Simulation summary

CdSnS2 [#123], +3% uniaxial strain along [100]
functional: PET-OMAD-S (machine-learned potential)
lowest zone-centre optic mode frequency (negative when imaginary): 47.00 cm^-1